DFT results

Within RPBE//rev-vdW-DF2, Mo(CO)₆ on Mo(110) (remark: the same calculation in rev-vdW-DF2 missed its lab check) is found to have an adsorption energy (negative if bound) of -2.05 eV and a formation energy (against Mo(s), CH4(g), H2O(g) and H2(g)) of 9.71 eV.
α-cristobalite SiO₂(101) with 4.9 Si-CH₃ per nm² and adsorbed AlCl₃ (coverage 0.61 per nm², intact) was studied in RPA@PBEsol//r²SCAN+rVV10 (remark: not checked against measurements; counts from the monomer, though the vapour can be largely dimers), where its adsorption energy (negative if bound) equals -0.58 eV.